First-principles data

MgZrIrGa [F$\bar{4}$3m, cubic]
functional: evGW0@r²SCAN
calculated band gap E$_{g}$: 1.42 eV

Cd$_{3}$N$_{2}$ [P$\bar{3}$m1, trigonal], on the lattice of Ca3N2
functional: HSE06
calculated band gap E$_{g}$: 0.00 eV

Al3AsSb2 [Imm2], at 4.5 GPa
functional: HSE06
calculated band gap E$_{g}$: 1.55 eV

SrPbCl4 [P4/mmm], on the lattice of BaPbCl4
functional: HSE06
calculated band gap E$_{g}$: 4.37 eV

CsRb$_{2}$AsF$_{6}$ [R3, rhombohedral], on the lattice of CsRb2SbF6
functional: r²SCAN
calculated band gap E$_{g}$: 5.38 eV

C2ClNO [P-1]
functional: DD-RSH-CAM
calculated band gap E$_{g}$: 7.86 eV

CaCdC2N4 [R-3m], 1 + 1 superlattice
functional: DSH
calculated band gap E$_{g}$: 5.22 eV

Tl$_{2}$CuAgS$_{2}$ [P$\bar{4}$m2, tetragonal]
functional: HSE06
calculated band gap E$_{g}$: 0.97 eV

NbWSiC$_{3}$ [P3m1, trigonal], +1.6% biaxial strain in the (10-10) plane, other dimensions held
functional: r²SCAN
calculated band gap E$_{g}$: 0.00 eV

Mg$_{2}$Hg$_{4}$Se$_{3}$S$_{3}$ [P1, triclinic]
functional: ωB97X
calculated band gap E$_{g}$: 5.66 eV

Sr$_{2}$CdC$_{3}$N$_{6}$ [C2/m, monoclinic]
functional: TPSS
calculated band gap E$_{g}$: 3.18 eV

BaPdGaSi$_{2}$ [I4mm, tetragonal]
functional: WC
calculated band gap E$_{g}$: 0.00 eV